Calculated properties

| Compound | Space group | Theory | Remark | Result |
|---|---|---|---|---|
| Pd₂Zn | Pnma | r²SCAN | - | bulk modulus B_0 166 GPa |
| hcp Mg | P63/mmc | isotropic Eliashberg theory in r²SCAN | - | T_c (iso. Eliashberg, r2SCAN, incl. any SOC correction) 0.0 K |
| ordered BaHf₀.₅Ti₀.₅O₃(001) surface | P4mm | r²SCAN | may be polar | surface formation energy 1.30 J/m² |
| beta-GaS | P6₃/mmc | r²SCAN+rVV10 | - | max. principal κ_L (300 K, BTE, r2SCAN) 40.45 W/mK |
| Sc₃Be₂Si₄ | C2/m | r²SCAN | - | average volume per atom 15.5 Å^3/atom |
| Ba₃In₂P₄ | C2/c | r²SCAN | - | max. principal κ_L (300 K, BTE, r2SCAN) 1.47 W/mK |
| Sc₄C | P3̄m1 | r²SCAN | - | ρ_calc 3.03 g/cm^3; energy relative to competing phases 86 meV/atom; cohesion energy 5.01 eV/atom; N(E_F) 0.59 per eV per atom |
| TiMoN₂(111) surface | Pmmn | r²SCAN | - | electron work function 4.14 eV |